According to r2SCAN meta-GGA, Ag2UO2(PO4)2 (C2/m) has an energy separation to the next valence band of the same spin of 0.22 eV.
According to r2SCAN meta-GGA, CmTaO4 (P2/c) has an energy separation to the next valence band of the same spin of 0.03 eV.
At the r2SCAN+U level, CeUVO6 (P-31c) shows an energy separation to the next valence band of the same spin of 0.00 eV and a splitting between the highest spin-up and highest spin-down valence states of 2.36 eV.
According to r2SCAN meta-GGA, NiRhSe6 (P-1) has an energy separation to the next valence band of the same spin of 0.19 eV.
According to r2SCAN meta-GGA, Na3HfV2S6 (C2/m) has an energy separation to the next valence band of the same spin of 0.03 eV.
According to r2SCAN meta-GGA, RaNpO3 (Imma) has an energy separation to the next valence band of the same spin of 0.00 eV.
At the r2SCAN+U level, La2MgCrO6 (P-1) shows an energy separation to the next valence band of the same spin of 0.00 eV.
At the r2SCAN+U level, MnTiO4 (Cccm) shows an energy separation to the next valence band of the same spin of 0.03 eV.
At the r2SCAN+rVV10 level, Cs3Er2NpS6 (C2/m) shows an energy separation to the next valence band of the same spin of 0.00 eV.
At the r2SCAN+U level, Ca2MnFeO5 (Pnma) shows an energy separation to the next valence band of the same spin of 0.00 eV.
At the r2SCAN+U level, Sr2FeInO5 (Cmc21) shows an energy separation to the next valence band of the same spin of 0.00 eV.
According to r2SCAN+rVV10, Cs2NiVSe4 (C2/c) has an energy separation to the next valence band of the same spin of 0.21 eV.
According to r2SCAN+rVV10, KCuPu2Te4 (Cmcm) has an energy separation to the next valence band of the same spin of 0.15 eV.
At the r2SCAN meta-GGA level, Tl3BiNp2O9 (P-3m1) shows an energy separation to the next valence band of the same spin of 0.14 eV.
According to r2SCAN+rVV10, Cs2Mn3Se4 (Ibam) has an energy separation to the next valence band of the same spin of 0.01 eV.
At the r2SCAN+rVV10 level, BaSrMnS3 (Cmcm) shows an energy separation to the next valence band of the same spin of 0.00 eV.
According to r2SCAN+U, PbBi2Fe2TiO9 (Cmm2) has an energy separation to the next valence band of the same spin of 0.29 eV.
At the r2SCAN+U level, K2Li3FeO4 (P21/c) shows an energy separation to the next valence band of the same spin of 0.00 eV.
At the r2SCAN+U level, CrVF5 (C2/c) shows an energy separation to the next valence band of the same spin of 0.09 eV.
According to r2SCAN+U, Ac2NiSnO6 (P21/c) has an energy separation to the next valence band of the same spin of 0.12 eV.
At the r2SCAN meta-GGA level, Gd2Zr2O7 (C2/m) shows an energy separation to the next valence band of the same spin of 0.13 eV.
At the r2SCAN meta-GGA level, Tl2MnScO6 (P1) shows an energy separation to the next valence band of the same spin of 1.09 eV.
At the r2SCAN meta-GGA level, KFeVS3 (P21/m) shows an energy separation to the next valence band of the same spin of 0.08 eV.
According to r2SCAN+U, CsCeSn2Br8 (P-1) has an energy separation to the next valence band of the same spin of 0.46 eV and a splitting between the highest spin-up and highest spin-down valence states of 0.44 eV.